Computed values

## tetragonal Al₂AsP(001) slab [I4̄2d], outermost layer a half layer of Al, subsurface AsP
r2SCAN results
empty surface states below conduction bottom: 0.45 eV
tensile surface stress averaged over directions: -0.2 N/m